Simulation summary

trigonal InAl3N2P2 in P3m1, trigonal | GGA-PBEsol | Debye temperature (elastic) 465.6 K
rhombohedral Sr2NiCu in R3m, rhombohedral | GGA-PBEsol | Debye temperature (elastic) 178.2 K
cubic Ti4C3O in Pm-3m, cubic | MACE-MPA-0 (machine-learned potential) | Debye temperature (elastic) 929.0 K
monoclinic K2FeNiCl6 in C2, monoclinic | SevenNet-0 (machine-learned potential) | Debye temperature (elastic) 121.4 K
tetragonal ZrPbO4 in I4_1md, tetragonal | GGA-PBEsol | Debye temperature (elastic) 420.1 K
cubic Ba6ScPbO2 in Fm-3m, cubic | r²SCAN | Debye temperature (elastic) 180.2 K
Ba2GeO2Te2 in P21/m | GGA-PBEsol | Debye temperature (elastic) 211.6 K
orthorhombic RhPtGe2 in Pmn2_1, orthorhombic | GGA-PBEsol | Debye temperature (elastic) 342.1 K
orthorhombic Rh2Ag2Cu10TaAl in Fmm2, orthorhombic | PET-OMAD-S (machine-learned potential) | Debye temperature (elastic) 285.2 K
monoclinic LaY2Ni4Zn2 in C2/m, monoclinic | GGA-PBEsol | Debye temperature (elastic) 280.1 K
triclinic Sr2IrBiO6 in P-1, triclinic | MACE-MPA-0 (machine-learned potential) (remark: not the ground state; doubtful) | Debye temperature (elastic) 279.7 K
rhombohedral Sc2AsPO6 in R3m, rhombohedral | DFT-LDA | Debye temperature (elastic) 408.6 K
tetragonal CuNiCo6Al4 in I4/mmm, tetragonal | r²SCAN (remark: doubtful) | Debye temperature (elastic) 529.6 K
orthorhombic SrSiO3 (strontium metasilicate) in Pna2_1, orthorhombic | GGA-PBEsol | Debye temperature (elastic) 345.1 K
rhombohedral CdIn4P4Se in R3m, rhombohedral | GGA-PBEsol | Debye temperature (elastic) 267.7 K
orthorhombic Zr2Co2Al in Immm, orthorhombic | GGA-PBEsol | Debye temperature (elastic) 353.3 K